trigonal Ru3Rh2Co7 in No. 156 was studied in r2SCAN meta-GGA (remark: doubtful), where its G_H equals 118.0 GPa, its aggregate Young's modulus Y (VRH) equals 304.9 GPa, its C11 equals 421.0 GPa, its C12 equals 174.3 GPa, its C13 equals 144.1 GPa and its C33 equals 429.9 GPa.

Within r²SCAN+rVV10, neutral antisite Mn on the Ge sublattice (Mn_Ge) in monoclinic CaMnGe2O7 in No. 5 (33-atom simulation cell) is found to have a M_tot per cell of 12 Bohr magnetons and a largest atomic spin magnetic moment of 2.736 Bohr magnetons.

Co3PdFe in Cmcm was studied in BEEF-vdW, where its density of states within about 0.4 eV of the Fermi energy equals 0.950 states/eV per atom, its spin polarization near the Fermi level equals -62.50 % and its largest atomic spin magnetic moment equals 2.755 Bohr magnetons.

tetragonal Sr2CuO2BrI in No. 107 was studied in DFT (PBEsol), where its average volume per atom equals 21.2 Å3/atom.

Neutral antisite Ag on the Sc sublattice (Ag_Sc) in tetragonal Sc2AgGa in No. 123 (32-site supercell, all Δμ = 0 relative to the elemental phases) was studied in vdW-DF2 (remark: doubtful: it includes the strain energy of another functional's geometry), where its formation energy equals 0.78 eV.

Within SevenNet-l3i5 (machine-learned potential), rhombohedral BaSr2Cu in No. 166 is found to have an average volume per atom of 46.4 Å3/atom.

Within PBEsol+DMFT, orthorhombic Fe3CoPt2Ni2 in No. 47 is found to have a largest screened d-shell local moment in the paramagnetic phase of 2.554 Bohr magnetons and a largest instantaneous d-shell magnetic moment of 2.787 Bohr magnetons.

Neutral antisite Pd on the Fe sublattice (Pd_Fe) in cubic FePd7 in No. 225 (32-atom simulation cell) was studied in HSE12s, where its density of states within about 0.4 eV of the Fermi energy equals 0.471 states/eV per atom, its spin polarization near the Fermi level equals -71.22 %, its M_tot per cell equals 22.53 Bohr magnetons and its largest atomic spin magnetic moment equals 4.013 Bohr magnetons.

triclinic V3W3Mo(100) surface in No. 2 (9.2 Å slab) was studied in HSE06 hybrid DFT (remark: doubtful: it includes the strain energy of another functional's geometry), where its γ_surf equals 3.65 J/m^2.

A 2D sheet of trigonal InSbSSe2 in No. 156 (2 layers thick) was studied in HSEsol, where its CBM effective mass equals 0.18 m₀.

monoclinic Zn2Sn2SiGeO10 in No. 5 was studied in rigid-ion Morse (force field), where its highest Γ-point phonon frequency of the simulation cell equals 933.4 cm⁻¹ and its energy of mixing ΔE_mix (reference states: ZnSnGeO5 and ZnSnSiO5, both in space group C2/c) equals 3.984 meV per atom.

Within r2SCAN meta-GGA, a neutral vacancy on the Al sublattice (V_Al) (next to 4 As) in monoclinic Al5As3Se3 in No. 6 (33-atom simulation cell) (remark: doubtful: the moment doesn't fit the electron count, so bands are partly filled on this k-mesh) is found to have a M_tot per cell of 2.674 Bohr magnetons and a largest atomic spin magnetic moment of 0.281 Bohr magnetons.

hexagonal La3MnAlS7 in No. 173 was studied in DFT (PBEsol) (remark: not the ground state), where its a equals 10.12 angstrom and its lattice parameter c equals 5.961 angstrom. Experiment gives it a = 10.224, c = 6.02 Å.

Within r2SCAN meta-GGA, a neutral vacancy on the Sn sublattice (V_Sn) (site 7 of 7) in trigonal Sn7Ge6Si3 in No. 156 (48-atom simulation cell) is found to have a density of states within about 0.4 eV of the Fermi energy of 0.163 states/eV per atom.

Within DFT (PBEsol), a neutral vacancy on the Se sublattice (V_Se) (site 1 of 2) in monoclinic Ag2Ga2Se3Po in No. 5 (32-atom simulation cell) is found to have a calculated largest spacing between adjacent energy levels near the Fermi level of 0.200 eV and a calculated energy of the lowest unoccupied state relative to the highest occupied state of 0.200 eV.

The (10-10) surface of Sc6PtTe2 in P-62m (20.1 Å film) was studied in HSE12, where its density of states within about 0.2 eV of the Fermi energy equals 0.657 states/eV per atom.

The (100) surface of CdHg4STe4 in Imm2 (4.5 Å film) was studied in GAM, where its calculated bandgap energy equals 1.43 eV.

Zn at the Ni position (Zn_Ni) (site 4 of 4) in hexagonal Pd3Ni7 in No. 187 (14.3% Zn doping) was studied in DFT (PBEsol), where its a equals 2.604 angstrom, its lattice parameter c equals 20.57 angstrom, its mean distance between the dopant and its 12 nearest neighbours equals 2.578 angstrom and its change in average atomic volume equals 1.746 %.

Within OFR2, Ag at the Pt position (Ag_Pt) (site 3 of 5) in tetragonal Pt12Ni3Cu in No. 123 (8.33% Ag doping) is found to have a density of states within about 0.4 eV of the Fermi energy of 1.168 states/eV per atom, a spin polarization near the Fermi level of -26.57 % and a largest atomic spin magnetic moment of 0.786 Bohr magnetons.

monoclinic CsKLi2TiSe4 in No. 3 was studied in DFT (PBEsol), where its average volume per atom equals 28.2 Å3/atom.

Within r2SCAN meta-GGA, trigonal NiAgCu2In2 in No. 156 is found to have a density of states within about 0.4 eV of the Fermi energy of 0.338 states/eV per atom.

Within DFT (PBEsol), orthorhombic Mn3Ga2Al(010) surface in No. 65 (11.4 Å slab) is found to have a γ_surf of 1.79 J/m^2.

The (010) surface of SrN in C2/m (9.3 Å film) was studied in HSE06 hybrid DFT, where its calculated bandgap energy equals 0.00 eV.

Zr at the Sr position (Zr_Sr) in cubic Sr3Ta4O12 in No. 204 (1 of 6 replaced) was studied in vdW-DF2, where its density of states within about 0.4 eV of the Fermi energy equals 0.288 states/eV per atom.